{"compound": "ZrHfGeO6", "space_group": "P3m1", "method": "SevenNet-0 (machine-learned potential)", "atomic volume [Å³/atom]": 11}
{"compound": "HfSnSSe3", "system": "sheet, +3% biaxial strain in its plane", "method": "GGA-PBE", "remark": "doubtful", "valence band maximum below the vacuum level [eV]": 6.0}